First-principles data

r2SCAN+U predicts that Mg$_{30}$AlVO$_{32}$ (P4/mmm) has a net magnetization of 0.0 Bohr magnetons per atom. r2SCAN gives Sc6Ag5Ga (Cmmm) (remark: metallic, and in good metals electrons carry most of the heat) a Pugh ratio (K/G) of 2.38, a compressional wave velocity of 4.74 km s⁻¹, a shear sound velocity of 2.46 km s⁻¹, a v$_m$ of 2.75 km s⁻¹, a T$_{Debye}$ of 303 K and a minimum lattice thermal conductivity of 0.74 W/m·K. r2SCAN predicts that BaMg5Cu2 (Immm) has an incompressibility of 38 GPa. r2SCAN gives PdCu$_4$Ag (F-43m) a reflectance at 450 nm of 60 %, a reflectance at 550 nm of 65 %, a reflectance at 633 nm of 62 % and a reflectance at 650 nm of 62 %. r2SCAN+U predicts that CaMg$_6$MnO$_8$ (P4/mmm) has an average atomic basin volume of calcium from Bader analysis of 9.6 Å³, an average atomic basin volume of magnesium from Bader analysis of 4.8 Å³, an average atomic basin volume of manganese from Bader analysis of 9.0 Å³ and an average atomic basin volume of oxygen from Bader analysis of 14.6 Å³. r2SCAN gives Pd$_3$AuSb$_6$Te$_2$ (R-3) a Sb NQCC (absolute value) of 79.2 MHz, a highest-frequency Sb NQR line of 21.1 MHz, a V$_{zz}$ at the Te nucleus of 13.0 ×10²¹ V/m² and an electric field gradient asymmetry η at the tellurium nucleus of 0.00. r2SCAN gives Pd$_2$Zn (Pnma) a Pd-4d N(E$_F$) per eV per Pd atom of 0.17 and a Zn-3d N(E$_F$) per eV per Zn atom of 0.006. r2SCAN predicts that Pd$_5$SnSi (P4/mmm) has an average interband dielectric loss factor ε″ over the 800–2500 nm band of 55. r2SCAN+rVV10 gives CsOH (P21/m) an electron effective mass in a direction tilted 4 degrees from the perpendicular to the ab plane of 0.37 m₀, a m$_e$* at 4° from a of 0.40 m₀ and an electron effective mass along b of 0.41 m₀. r2SCAN gives Ti$_3$IrC (Imma) a reflectance dip wavelength of 460 nm and a dip reflectance of 43 %. r2SCAN+rVV10 gives C$_4$H$_8$BrNO$_2$ (P2$_1$2$_1$2$_1$) an energy above the hull (EAH) of 165 meV atom⁻¹, a crystal binding energy relative to isolated atoms of 4.30 eV per atom and a mass per unit volume of 1.95 g/cc. r2SCAN+rVV10 predicts that C$_6$H$_4$Cl$_2$O$_2$ (P2$_1$/c) has a number of 2p electrons per carbon atom in filled states of 2.6, a centroid of the occupied C 2p PDOS (E$_{VBM}$ = 0) of -5.31 eV, a number of 1s electrons per hydrogen atom in filled states of 0.5, a centroid of the occupied H 1s PDOS (E$_{VBM}$ = 0) of -6.93 eV, a number of 2p electrons per oxygen atom in filled states of 4.7 and a centroid of the occupied O 2p PDOS (E$_{VBM}$ = 0) of -5.53 eV.